Calculated properties

crystal, symmetry, case, functional, remark, result, lab value
ordered Cd0.25Hg0.5Zn0.25S, #8, -, MACE-MPA-0 (machine-learned potential), -, volume 25.0 Å³ per atom, -
MgSiPAs, Cc, -, DFT-PBEsol, doubtful, static dielectric constant κ 12.0, -
BaCdSn, P63/mmc, -, PET-OMAD-S (machine-learned potential), -, bulk elastic modulus 31 GPa, -
Ruddlesden–Popper Sr3Ti2O7, I4/mmm, -, DFT-HSE06, -, a 3.893 Å; lattice parameter c 20.28 Å; calculated density 5.084 g cm⁻³; average nearest-neighbor distance ⟨dNN⟩ 2.104 Å, a = 3.9 Å (Ruddlesden-Popper n=2)
ordered LiGaSe1.5Te0.5, #5, -, DFT-r2SCAN, -, formation energy per atom -0.97 eV per atom, -
CaZn3SeTe3, R3m, -, DFT-r2SCAN, -, conduction-band effective mass 0.14 m_0, -
Zn2SiO4, #122, at p = 9 GPa, r2SCAN+D3(BJ)-ATM, -, frequency of the lowest Γ-point optical mode (negative values denote imaginary frequencies) 80.47 1/cm; ε∞ (isotropic average) 3.215; directionally averaged long-wavelength refractive index 1.793; Δn (ne − no) -0.019, "Zn2SiO4 (willemite, R-3) at ambient pressure: refractive index 1.7 (single crystal, at 589 nm, single value for birefringent crystal); Zn2SiO4 (β) at ambient pressure: size of the birefringence 0.009 (at 589 nm)"
Sc4S3O4, #38, -, SevenNet-0+D3(BJ) (machine-learned potential), without LO-TO splitting, highest-frequency Γ mode without LO–TO splitting 578 1/cm, -
Cr2Ni, #227, -, optPBE-vdW, -, volume 11.8 Å³ per atom, -
Hf2Pb, #139, -, PET-OMat-S (machine-learned potential), without LO-TO splitting, highest-frequency Γ mode without LO–TO splitting 135 1/cm, -
HfTaNbCu, #216, constrained to the HfTaNbIr lattice, WC, -, density of states within about 0.2 eV of the Fermi energy 0.825 states/eV per atom; average band velocity magnitude at EF 3.602 10⁵ m/s, -
ZnGeAs2, #5, -, r2SCAN-L, -, calculated Eg 0.00 eV, "ZnGeAs2 (I-42d): band gap 1.16 eV (thermal gap, extrapolated to 0 K, conductivity)"
Ba2GaNbO6, #225, -, DFT-PBEsol, -, G_Hill 90.54 GPa; isotropic Young's modulus in the Voigt–Reuss–Hill (VRH) scheme 230.0 GPa; Poisson's ratio νH in the Hill approximation 0.270; polycrystalline longitudinal elastic wave velocity vl 6.479 km s⁻¹; S-wave velocity of the polycrystalline material 3.635 km s⁻¹, -
FePt5, #65, -, DFT-r2SCAN, -, calculated density 19.16 g cm⁻³; average nearest-neighbor distance ⟨dNN⟩ 2.710 Å; a 3.888 Å; lattice parameter b 11.69 Å; lattice parameter c 3.933 Å; mean Fe-site bond distance (CN = 12) 2.737 Å, -
MgZnTe2, P-31m, -, r2SCAN+SOC, doubtful: the cell and its end members may not have kept one structure, mixing enthalpy with respect to P63/mmc MgTe and P63/mmc ZnTe 21.80 meV/atom, -
LaY2Al9, #166, -, DFT-HSE06, -, calculated Eg 0.00 eV, -
La4Pb3GeO4, #107, -, MACE-MPA-0 (machine-learned potential), without LO-TO splitting, highest-frequency Γ mode without LO–TO splitting 458 1/cm, -
YRuIn5, #123, -, DFT-HSE06, -, frequency of the lowest Γ-point optical mode (negative values denote imaginary frequencies) 72.27 1/cm, -
Ir2PtCu2Al3, #35, -, DFT (LDA), -, density of states within about 0.2 eV of the Fermi energy 0.335 states/eV per atom, -
ordered InAs0.75Sb0.25, #160, -, MS-B86bl, -, formation energy per atom -0.19 eV per atom, -
Ba2AuIn3, Cm, -3% biaxial strain in the (001) plane, optB86b-vdW, -, density of states within about 0.2 eV of the Fermi energy 0.666 states/eV per atom, -
Zr5Li, #123, -, WC, -, density of states within about 0.2 eV of the Fermi energy 1.177 states/eV per atom, -
ordered In0.8Al0.2P0.2Sb0.8, #160, -, DFT-PBEsol, without LO-TO splitting, highest-frequency Γ mode without LO–TO splitting 311 1/cm, -
AlNb2W3, P2/m, -, PET-MAD-S 1.6 (machine-learned potential), -, frequency of the highest optical mode at Γ in the computed cell 328.5 1/cm, -